Computed values

monoclinic Rh1 Sb2 in P21/c by GGA-PBE -> density 8.49 g/cm³, energy relative to competing phases -33 meV per atom, cohesive energy per atom 4.15 eV/atom, Fermi-level density of states 0.04 per eV per atom; vs experiment: density 8.867 g/cm³ (arsenopyrite, 298 K)
Heusler Co2VSn by r2SCAN meta-GGA -> density 8.95 g/cm³, energy relative to competing phases -2 meV per atom, cohesive energy per atom 4.43 eV/atom, Fermi-level density of states 0.91 per eV per atom
GdZrIr4 in F-43m by r2SCAN meta-GGA -> density 16.18 g/cm³, energy relative to competing phases 93 meV per atom, cohesive energy per atom 7.12 eV/atom, Fermi-level density of states 0.62 per eV per atom
orthorhombic Cs2 Sb2 Y1 in Immm by r2SCAN meta-GGA -> density 3.88 g/cm³, energy relative to competing phases 168 meV per atom, cohesive energy per atom 2.86 eV/atom
triclinic Li2 Ni3 O8 Ru1 in P-1 by r²SCAN+U -> density 4.98 g/cm³, energy relative to competing phases 81 meV per atom
orthorhombic Co1 H1 O2 in Cmc21 by r²SCAN+U+rVV10 -> density 4.88 g/cm³; vs experiment: Co1 H1 O2 (R-3m): density 4.6 g/cm³
Pt2ZnBi2 in Immm by r2SCAN meta-GGA -> density 13.83 g/cm³, energy relative to competing phases 189 meV per atom, cohesive energy per atom 3.71 eV/atom, Fermi-level density of states 0.50 per eV per atom
LiMg2InS4 in Pmn21 by r²SCAN+rVV10 -> density 2.75 g/cm³, energy relative to competing phases 27 meV per atom, cohesive energy per atom 3.91 eV/atom